TiNb5Fe4Pd2 (I4/mmm, tetragonal) | DFT (r2SCAN) | D_calc 9.052 g cm⁻³ | mean nearest-neighbour distance 2.628 Å | a 4.067 Å | lattice parameter c 21.04 Å | average distance from Ti to its 8 nearest neighbors 2.511 Å | average distance from Nb to its 8 nearest neighbors 2.724 Å